Computed values

formula & case & functional & remark & result \\
\hline
B substituting for Si at the (114)[1-10] symmetric tilt grain boundary in C11b WSi2 & one solute atom per 0.82 nm² & PBEsol & not checked against measurements & segregation energy at the most stable site, relative to a substitutional site in bulk WSi2 (negative = favorable segregation) -1.19 eV \\
Si-site W at the commensurate tetragonal WSi2(110)/TiN(111) heterointerface, N-terminated on the TiN side & interface area per antisite atom 0.71 nm², commensurate at 4:9 surface cells, 0.2° twist, TiN strains 1.2% / 0.4% & RPBE & not checked against measurements; an idealized interface, with no sites tried inside the TiN & segregation energy at the most stable site, relative to a substitutional site in bulk WSi2 (negative = favorable segregation) -2.91 eV \\
W replacing Si at the coincidence heterointerface of the tetragonal polymorph of WSi2, (110) face, and the Ta-terminated (0001) face of WC-prototype TaN & interface area per antisite atom 0.71 nm², commensurate at 4:9 surface cells, 0.2° twist, TaN strains 3.1% / 2.3% & r2SCAN & not checked against measurements; an idealized interface, with no sites tried inside the TaN & segregation energy at the most stable site, relative to a substitutional site in bulk WSi2 (negative = favorable segregation) -3.15 eV \\
B substituting for Si at the coincidence interface of tetragonal WSi2(110) with Si-terminated 3C-SiC(111) & substituting on the most compressed Si site, one solute atom per 0.71 nm², matched at 4:9 surface cells, rotated by 0.2°, SiC strained by -1.7% and -2.5% & r2SCAN & not checked against measurements; an idealized interface, with no sites tried inside the SiC & impurity segregation energy with respect to a substitutional lattice site in bulk WSi2 (negative if bound) 0.20 eV \\